crystal; case; theory; remark; result
oxygen-vacancy–hydrogen complex near the amorphous SiO₂/amorphous InGaZnO₄ interface (model no. 2); 1.8 Å into the amorphous SiO2 from interface 2; HISS; "one site in one model; the passivant doesn't stay bonded at the defect; its depth differs with its charge; not checked against measurements"; "E_bind of H (isolated-atom reference, positive = stable against loss of the atom), EF at the amorphous InGaZnO₄ VBM 5.31 eV; H binding energy with EF at midgap of a-InGaZnO₄ (free-atom reference, positive = bound) 3.53 eV"
an O vacancy with added H near the interface of amorphous HfO2 on amorphous InGa3Zn2O8; 2.0 Å into the amorphous HfO2 from interface 1; HISS; "one site in one model; includes a wider rearrangement of the stack; a lower structure may be missing; the passivant doesn't stay bonded at the defect; not checked against measurements"; "E_bind of H (isolated-atom reference, positive = stable against loss of the atom), EF at the amorphous InGa₃Zn₂O₈ VBM 6.93 eV; H binding energy with EF at midgap of a-InGa₃Zn₂O₈ (free-atom reference, positive = bound) 5.03 eV; binding energy of H relative to a free H atom (positive if bound), Fermi level at the CBM of amorphous InGa₃Zn₂O₈ 3.12 eV"
missing O atom with H added, near the boundary of amorphous Al₂O₃ on amorphous InGaZnO₄; 0.4 Å into the amorphous Al2O3 from interface 2; HSE; "one site in one model; includes a wider rearrangement of the stack; an unsure charge correction; a lower structure may be missing; the passivant doesn't stay bonded at the defect; not checked against measurements"; "Eb(H) at constant q = +2 (vs. free H atom, Eb > 0 means bound) 1.76 eV; E_bind of H (isolated-atom reference, positive = stable against loss of the atom), EF at the amorphous InGaZnO₄ VBM 6.00 eV; H binding energy with EF at midgap of a-InGaZnO₄ (free-atom reference, positive = bound) 4.68 eV; binding energy of H relative to a free H atom (positive if bound), Fermi level at the CBM of amorphous InGaZnO₄ 3.37 eV"
Al replacing In, plus added H, near the interface of an amorphous HfO₂ layer on amorphous In₃GaZn₂O₈; 3.3 Å into the amorphous In3GaZn2O8 from interface 1; HSE; "one site in one model; not checked against measurements"; "Eb(H) at constant q = +1 (vs. free H atom, Eb > 0 means bound) 4.70 eV; H binding energy with EF at midgap of a-In₃GaZn₂O₈ (free-atom reference, positive = bound) 3.74 eV; binding energy of H relative to a free H atom (positive if bound), Fermi level at the CBM of amorphous In₃GaZn₂O₈ 2.61 eV"